Compound, Space group, Case, Theory, Remark, Result
CuS₂Sc, "R3̄m, #166", -, PBEsol, -, hole mass (harmonic mean over directions) 0.445 m_e
Mg₂PbSe₂SnTe₂, "P3m1, #156", biaxially strained by -2% in the (0001) plane, LDA, -, hole mass (harmonic mean over directions) 0.486 m_e
GeMgMn₂O₆, "R3, #146", lattice parameters set to MgMn₂SnO₆ values, PBEsol, doubtful: the gap is so narrow that the bands may be inverted, hole mass (harmonic mean over directions) 0.847 m_e
Al₂N₄ScY, "I4̄m2, #119", -, LMBJ, -, hole mass (harmonic mean over directions) 0.507 m_e
RbMg4Sb3, P4/mmm, -1% uniaxial strain along [001], PBEsol, -, "hole mass (harmonic mean over directions) 0.508 m_e; energy relative to the unstrained cell 0.297 meV/atom; uniaxial stress, positive in tension -0.315 GPa"
CdS₂Se₃Zn₄, "R3m, #160", biaxially strained by -1.2% in the (0001) plane, optPBE-vdW, -, hole mass (harmonic mean over directions) 0.267 m_e
BrCl₂Rb, "R3̄m, #166", biaxially strained by +1% in the (0001) plane, LDA, -, "hole mass (harmonic mean over directions) 2.232 m_e; energy relative to the unstrained cell 0.888 meV/atom; mean in-plane stress, positive in tension 0.507 GPa"
InS, Pnnm, +0.5% uniaxial strain along [001], TASK, -, hole mass (harmonic mean over directions) 0.788 m_e
Bi₂GeTe₄, "R3̄m, #166", biaxially strained by -1% in the (101̄0) plane, vdW-DF-C09, -, "hole mass (harmonic mean over directions) 0.048 m_e; energy relative to the unstrained cell 1.852 meV/atom; mean in-plane stress, positive in tension -0.813 GPa"
Br₆GaSb, "R3̄, #148", -, LDA, -, hole mass (harmonic mean over directions) 1.070 m_e
O₄STe, "C2/c, #15", at 2 GPa, rev-vdW-DF2, -, hole mass (harmonic mean over directions) 2.797 m_e
IrKSe₂, "R3̄m, #166", -, PBEsol, -, hole mass (harmonic mean over directions) 0.802 m_e; shear modulus (Hill average) 34.27 GPa; Young's modulus (Hill average) 86.75 GPa; elastic constant C11 151.0 GPa; elastic constant C12 45.13 GPa
GaBN2, P3m1, +2% biaxial strain in the (0001) plane, MVS, -, hole mass (harmonic mean over directions) 0.716 m_e
GaLaO₄Sr, "I4mm, #107", -, TPSS, -, hole mass (harmonic mean over directions) 2.475 m_e
Li₂S₂Sr, "I4₁/amd, #141", -, r2SCAN, -, hole mass (harmonic mean over directions) 0.744 m_e
C₄H₁₄I₂CoN₂O₆, "P2₁/c, #14", -, HISS, -, hole mass (harmonic mean over directions) 1.720 m_e; largest spin moment on one atom 2.714 μB